Computed values

Ba2Sb (space group I4/mmm) by WC (remark: doubtful: it includes the strain energy of another functional's geometry) → formation energy per atom -0.89 eV/atom